First-principles data

According to r²SCAN+rVV10, triclinic BiIn2Mg2 in P-1, triclinic has a C24 of -0.2 GPa, a C25 of 0.4 GPa, a C26 of 0.1 GPa, a C34 of 1.9 GPa, a C35 of -1.1 GPa and a C36 of -0.1 GPa.
At the r²SCAN+rVV10 level, monoclinic LuRbGeSe3 in P21/m, monoclinic shows a hole eff. mass (b direction) of 0.44 m_0 and a hole effective mass along [101] of 1.0 m_0.
At the r2SCAN level, Ag2WTe4O12 in C2/c shows a ΔEf of -1.20 eV atom⁻¹.
At the HSE06 level, monoclinic YHo2DyN4 in P2/m, monoclinic (remark: 4f levels left out) shows a calculated VBM–CBM gap of 0.93 eV.
According to r2SCAN, monoclinic TmPb2SbO6 in C2/m, monoclinic has a Pugh ratio (K/G) of 2.64, a longitudinal sound velocity of 4.90 km s⁻¹, a sound velocity vT (shear mode) of 2.46 km s⁻¹, a Debye sound velocity vD of 2.76 km s⁻¹, a Debye temperature of 340 K and a minimal lattice thermal conductivity (k_min) of 0.94 W/mK.
According to r2SCAN, Ta7(P2O7)8 in P-1 has a D(EF) of 0.092 per eV per atom.
At the r2SCAN level, trigonal Sn4Ti8ON3 in P-3m1, trigonal shows a ⟨V_Bader⟩(Ti) of 10.2 Å3, a ⟨V_Bader⟩(Sn) of 25.7 Å3, a ⟨V_Bader⟩(O) of 10.5 Å3 and a ⟨V_Bader⟩(N) of 12.2 Å3.
According to r²SCAN+rVV10, orthorhombic Ag2TeSe4 in Pbam, orthorhombic has a selenium 4p occupation number per atom of 4.4 and a normalized first moment of the occupied Se 4p projected density of states about EF of -3.38 eV.
According to r2SCAN, monoclinic Pt2NaK3O6 in C2/m, monoclinic has a mh at 4° to [100] of 1.2 m_0, a hole eff. mass (b direction) of 1.5 m_0 and a hole effective mass mh* at 4° from the (001) normal of 8.1 m_0.
At the r2SCAN level, tetragonal Ga2Zn2Ce in I4/mmm, tetragonal shows an electric field gradient (EFG) Vzz at zinc nuclei of -0.76 ×10²¹ V/m², an EFG asymmetry parameter η at the Zn site of 0.02, a Zn quadrupolar coupling constant CQ (absolute value) of 2.24 MHz, a highest nuclear quadrupole resonance frequency of zinc of 0.672 MHz, an electric field gradient (EFG) Vzz at gallium nuclei of -7.18 ×10²¹ V/m² and an EFG asymmetry parameter η at the Ga site of 0.00.
At the r²SCAN+rVV10 level, triclinic C14H19NO3S in P-1, triclinic shows a ΔEf of -0.22 eV atom⁻¹.
According to r²SCAN shifted to the HSE06 gap, rhombohedral PaTlF6 in R-3m, rhombohedral has a refractive index at 589 nm (E ⊥ c) of 1.62 and an index of refraction for c-polarized light (589 nm) of 1.64.
According to r2SCAN, tetragonal SnPd12Sb3 in P4/mmm, tetragonal has a R at λ = 450 nm of 62 %, a R at λ = 550 nm of 66 %, a R at λ = 633 nm of 66 % and a R at λ = 650 nm of 66 %.
According to r²SCAN+rVV10, orthorhombic ZrTe5 in Cmcm, orthorhombic has a mean net atomic charge of Zr from Bader analysis of 1.69 e and a mean net atomic charge of Te from Bader analysis of -0.34 e.
According to r2SCAN, Pd4Pt4Zn in I4/mmm has a volume per atom of 14.9 Å3/atom.
At the r2SCAN level, orthorhombic FeNbB2 in Pnma, orthorhombic shows an incompressibility of 256 GPa.
According to r2SCAN, hexagonal Ir3BaSi2 in P6/mmm, hexagonal has a volume per atom of 17.5 Å3/atom.
According to HSE06, monoclinic CeCaGeO5 in C2/c, monoclinic has a calculated VBM–CBM gap of 4.25 eV.
According to r²SCAN+U+rVV10, hexagonal MnCsBr3 in P63/mmc, hexagonal has a magnetization M of 0.00 Bohr magnetons per atom.
According to HSE06, Ag2PbBiF8 in P-1 has a calculated spin-resolved band gap (one channel) of 4.51 eV.
At the r²SCAN+rVV10 level, triclinic Bi3In2Mg2 in P-1, triclinic shows a ħω_p (intraband, unscreened) of 4.12 eV, a smallest principal value of unscreened ħω_p of 2.21 eV, an energy of the lowest plasmon mode of 11.62 eV, a localized surface plasmon resonance quality factor −ε1/ε2 at 633 nm of 0.17, a solar energy absorption of an opaque layer of 36 % and a light transmittance τv of a 10 nm layer of 19 %.
At the r2SCAN level, tetragonal Fe2La3Ge2N3 in I4/mmm, tetragonal shows a La 5d PDOS at EF (states/eV/La atom) of 0.23, a La 4f PDOS at EF (states/eV/La atom) of 0.035, a Fe 3d PDOS at EF (states/eV/Fe atom) of 0.62, a Ge 4s PDOS at EF (states/eV/Ge atom) of 0.019, a Ge 4p PDOS at EF (states/eV/Ge atom) of 0.23 and a N 2p PDOS at EF (states/eV/N atom) of 0.044.
At the r2SCAN level, tetragonal Mn3GeC in I4/mcm, tetragonal shows a R at λ = 450 nm of 45 %, a R at λ = 550 nm of 52 %, a R at λ = 633 nm of 55 % and a R at λ = 650 nm of 55 %.
At the r2SCAN level, orthorhombic Zn3Ag5La2 in Ibam, orthorhombic shows an Ag–Zn nearest-neighbor distance of 2.61 angstrom and a La–Zn nearest-neighbor distance of 3.19 angstrom.
According to r2SCAN, tetragonal GaZnPt2Ba in I-4m2, tetragonal has a bulk resistivity times mean free path along the axis where the product is largest of 18.0 ×10⁻¹⁶ Ω m².
At the r2SCAN level, the 99Ru Mössbauer spectrum of tetragonal Ru4VZr5 in P4/mmm, tetragonal shows a mean IS (vs. metallic Ru) of -0.05 mm/s.
Measurements on FeBaF4 (Cmc21) find an ordered moment of 4.2 μB (for Fe). At the r²SCAN+U level, orthorhombic FeBaF4 in Cmc21, orthorhombic shows a maximum sphere-projected spin moment of 3.42 μ_B and an energy of the most stable non-altermagnetic spin configuration with respect to the most stable altermagnetic one of -12 meV per magnetic atom.
At the r²SCAN + SOC level, hexagonal Mn2MoWP4 in P-6m2, hexagonal shows a magnetocrystalline anisotropy energy per unit volume of 2.48 MJ/m³ and a MCA energy of 0.86 meV per magnetic atom.
According to r²SCAN+rVV10, trigonal Sn2Bi2Te5 in P-3m1, trigonal has a ⟨V_Bader⟩(Bi) of 27.7 Å3, a ⟨V_Bader⟩(Sn) of 27.2 Å3 and a ⟨V_Bader⟩(Te) of 39.0 Å3.
At the r2SCAN level, trigonal Am2CmN3 in P-3m1, trigonal shows a ΔEf of -1.39 eV atom⁻¹.
According to r2SCAN, orthorhombic Ga5Pd6Mn in Cmmm, orthorhombic has a saturation magnetization of 0.29 T and an electron spin polarisation at εF of -2 %.
According to r²SCAN+rVV10, rhombohedral Ce3LiNa4Se8 in R-3m, rhombohedral has a Ce–Se nearest-neighbor distance of 2.87 angstrom, a Li–Se nearest-neighbor distance of 2.90 angstrom and a Na–Se nearest-neighbor distance of 2.99 angstrom.